DFT results

gas-phase dissociative electron attachment e⁻ + Bi(NMe2)3 → Bi(NMe2)2 + NMe2⁻ by PBE0-D3(BJ)//ωB97X-D3(BJ) (remark: not checked against measurements) → thermochemical threshold energy at 0 K 1.44 eV
FeH2⁻ + CO channel of dissociative attachment to FeH2(CO) in the gas phase by B2GP-PLYP-D3(BJ)//ωB97X-D3(BJ) (remark: not checked against measurements; a ground state's spin is unsure; spin-contaminated) → thermochemical threshold energy at 0 K -0.32 eV
dissociative attachment process e + SiFCl2I → I + SiFCl2⁻ in the gas phase by CCSD(T)//ωB97X-D3(BJ) (remark: not checked against measurements) → thermochemical threshold energy at 0 K 0.38 eV
ion-pair production in the gas phase (e + FeH(CO)3 → CO⁺ + FeH(CO)2⁻ + e) by ωB97M-V//ωB97X-D3(BJ) (remark: not checked against measurements; the double hybrid and the other functionals disagree; spin-contaminated) → thermochemical threshold energy at 0 K 14.04 eV